{"compound": "clean Si(001)-(2×1) surface", "system": "reaction SiH4(g) → SiH3* + H* (dissociative adsorption; SiH3 goes to the Ge atom and H to the Si atom) at the two atoms of one dimer (bare Si and bare Ge), 2.36 nm² simulation cell", "method": "transition-state theory on r2SCAN+rVV10", "remark": "this method missed its lab check on barriers", "log10 of the rate of crossing the barrier in s⁻¹ (from the gas at 1 Torr, per free site, 400 °C)": 3.3, "log10 of the rate of crossing the barrier in s⁻¹ (from the gas at 1 Torr, per free site, 600 °C)": 3.3, "log10 of the rate of crossing the barrier in s⁻¹ (from the gas at 1 Torr, per free site, 800 °C)": 3.3, "log10 of the rate of crossing the barrier in s⁻¹ (from the gas at 1 Torr, per free site, 1000 °C)": 3.4, "log10 of the rate constant of crossing the barrier in s⁻¹ (from the adsorbed state, 400 °C)": 9.8, "log10 of the rate constant of crossing the barrier in s⁻¹ (from the adsorbed state, 600 °C)": 10.4}